Calculated properties

We ran TPSS on tetragonal ZrSc3In2Al2 in I4mm (remark: doubtful: it includes the strain energy of another functional's geometry) and found that its Zr2InAl–Sc2InAl mixing energy (P4/mmm endmembers as reference) is 11.33 meV/atom.
We ran WC on tetragonal Zr3ScIn2Al2 in I4mm (remark: doubtful: it includes the strain energy of another functional's geometry) and found that its Zr2InAl–Sc2InAl mixing energy (P4/mmm endmembers as reference) is 8.483 meV/atom.